Computed values

At the DFT-HSE06 level, FeCrNa6Si2C2O14 (Pm) (remark: not the ground state) shows a net magnetic moment of 0.31 μB/atom.

At the PET-OMAD-S (machine-learned potential) level, AuAg4MgCa (I-4m2) shows an elastic Debye temperature of 227.3 K.

At the DFT-r2SCAN level, Ni_Pd (site 1 of 5) in AlZnPd14 (P4/mmm) (1 of 28 replaced) shows a lattice constant a of 5.502 Å, a lattice constant c of 7.731 Å, a mean distance from the doped site to its 12 nearest neighbours of 2.738 Å and a change in volume per atom of -0.872 %.

According to DFT (LDA), Ru_Fe in Fe4ZrHf (F-43m) (1 of 16 replaced) (remark: doubtful: it includes the strain energy of another functional's geometry) has a substitution energy of 0.07 eV.

According to v2-sregTM, a sheet of PdN2O6 (P21/c) (2 layers) has an ionization energy of 7.05 eV.

At the DFT-r2SCAN level, the (110) surface of PdAu2Sn2Sb2 (C2/m) (3.9 Å film) shows a density of states within about 0.2 eV of the Fermi level of 0.240 states/eV per atom.

According to DFT-r2SCAN, a (001)-oriented surface of CrThS3 (Pnma) (film thickness 5.8 Å) (remark: not the ground state) has a surface energy of 0.68 J/m2.

According to SevenNet-0 (machine-learned potential), RhCa2N2 (I4/mmm) has a bulk modulus of 59 GPa.

According to HSEsol, PbInBa2P (P2_1/m) has a theoretical smallest direct gap of 0.560 eV.

At the r2SCAN-L level, Co7Nb3Ta3 (R3m) shows a density of states within about 0.4 eV of the Fermi level of 1.221 states/eV per atom.

At the DFT-PBEsol level, Mn substituting for Cu in Ag3CuCl4 (I-42m) (1 in 4) shows a lattice constant a of 5.789 Å, a lattice constant c of 11.39 Å, a mean distance from the doped site to its 4 nearest neighbours of 2.355 Å and a change in volume per atom of 1.646 %.

At the PET-OMat-S (machine-learned potential) level, Ti3MnPd4 (P4/mmm) shows a bulk modulus of 156 GPa.

At the DFT-r2SCAN level, AuPb2I7 (P-1) shows a volume of 41.0 Å³/atom.

At the r2SCAN+D3(BJ)+SOC level, a (11-20)-oriented surface of Ga4NP2As (P3m1) (film thickness 3.7 Å) shows an electron affinity of 3.26 eV.

According to PBE0, Mg3La3Cu3As5P (P31m) has a theoretical band gap of 1.64 eV.

According to r2SCAN+SOC, the (110) surface of Ca3Y (P4/nmm) (8.0 Å film) has a density of states within about 0.2 eV of the Fermi level of 1.226 states/eV per atom.

At the r2SCAN+rVV10 level, a (100)-oriented surface of Ni3V2 (Cmcm) (film thickness 12.6 Å) shows a work function of 4.60 eV.

At the DFT-r2SCAN level, neutral V_Se in a sheet of Sb2SSeTe (periodic cell with 20 atoms) (remark: doubtful) shows an electron affinity of 4.28 eV.

At the DFT-PBEsol level, neutral O_i in Ni3Pt2Co2 (C2/m) (28-atom cell, chemical potentials of the pure elements) shows a formation energy of 1.17 eV.

According to DFT-PBEsol, the (010) surface of InAlBP3 (Imm2) (7.4 Å film) has a mean distance to the nearest neighbour of 2.197 Å, a distance between the film's outermost nuclei of 5.886 Å and a shortest distance between two atoms of 1.934 Å.

At the DFT-HSE06 level, Ga4InAs5 (Cm) shows a shortest distance between two atoms of 2.451 Å.

At the SG4 level, Sn3Pb2SrSe9 (C2) (remark: doubtful: it includes the strain energy of another functional's geometry) shows an energy of mixing from PbSnSe3 and SrSnSe3 in the Amm2 structure of 0.547 meV/atom.

According to PET-OMat-S (machine-learned potential), the (100) surface of BPSe4 (I-4) (5.6 Å film) has a surface energy of 0.19 J/m2.

According to evGW@r2SCAN, neutral Sc_Cr in Cr2ScRbO8 (C2/m) (periodic cell with 36 atoms) has a theoretical widest gap near the Fermi level of 6.036 eV and a theoretical gap between filled and empty levels of 6.036 eV.